Crystal  Theory  Polycrystalline longitudinal sound velocity [km/s]  Polycrystalline transverse sound velocity [km/s]  θ_D from elastic constants [K]
B1 barium selenide  PBEsol+D3  3.721  2.106  213.9